compound & space group & theory & result \\
\hline
Li2CaNpBr8 (lithium calcium neptunium bromide) & P-1, #2 & HSE06 hybrid DFT & theoretical least direct gap 2.90 eV \\
K2HfSe3 (potassium hafnium selenide) & C2/m, #12 & HSE06 hybrid DFT & theoretical least direct gap 3.02 eV; theoretical band gap with spin-orbit coupling 2.69 eV; theoretical least direct gap with spin-orbit coupling 2.95 eV \\
Mg3MnO4 (magnesium manganese oxide) & Pm-3m, #221 & HSE06 hybrid DFT & theoretical least direct gap 3.74 eV \\
PdAs2F12 & P-1, #2 & HSE06 hybrid DFT & theoretical least direct gap 4.29 eV \\